Q: What does rev-vdW-DF2 give for tetragonal Nb5Se2 in I4/mmm, no. 139?
A: The computed electronic band gap is 0.00 eV.

Q: What does HSE06+D3 give for triclinic ZnSnC8O8N12H20Cl4 in P-1, no. 2?
A: The computed electronic band gap is 4.61 eV.